Computed values

Task: estimate the r²SCAN with half a core hole result for an O atom (neighbours Ga at 1.85 Å (which has 4 O), In at 2.02 Å (5 O), In at 2.08 Å (5 O)) in amorphous InGaZnO4 of low density (5.24 g/cm³) (defect-free, quenched sample 6, 1 eV broadening, energy scale calibrated to ZnO's measured peak) (remark: such values missed their lab check; a learned potential made the glass).
Answer: oxygen K-edge XAS onset (0.25 Mb cross-section threshold) 531.75 eV, absorption-weighted mean photon energy ⟨E⟩ at the O K edge from 528 to 548 eV 538.86 eV, O K-edge XAS peak position (1st of 2 peaks) 533.1 eV and position of the 2nd of 2 oxygen K-edge absorption peaks 538.8 eV